First-principles data

Within r²SCAN, Rh5Zn in P4/mmm (+0.8% (001) biaxial strain) is found to have a min. optical phonon freq. at Γ (imag. as negative) of 90.13 cm-1.
Within r²SCAN, SrSnO3 in Imma is found to have a mean electronic dielectric constant ε∞ of 3.967 and a n∞ (orientational average) of 1.992.
Y2C electride (-1.6% (0001) biaxial strain) was studied in LDA, where its D(E) averaged from about 0.2 eV below to about 0.2 eV above EF equals 0.882 states/eV per atom, its mean magnitude of the group velocity on the Fermi surface equals 2.542 10⁵ m/s, its total energy per atom referenced to zero strain equals 6.577 meV/atom and its mean in-plane stress (negative in compression) equals -3.231 GPa.
Within r²SCAN+D4+SOC, In4BSb5 in Imm2 (-0.5% (001) biaxial strain) is found to have a mean atomic volume of 30.7 Å3/atom.
Within MACE-MPA-0 (machine-learned potential), ordered Hg0.2Cd0.8S0.4Te0.6 in R3m (remark: without LO-TO splitting) is found to have a highest optical phonon frequency at Γ of 248 cm-1.
Within GGA-PBEsol, CrO in P4_2/mmc (remark: not the ground state) is found to have a magnetization M of 1.54 μB/atom.
Within r²SCAN, InAlN2 in R-3m (at 2.5 GPa) is found to have a mean atomic volume of 10.3 Å3/atom.
CaMnS2O8 in C2/m was studied in B3LYP, where its mean atomic volume equals 13.5 Å3/atom.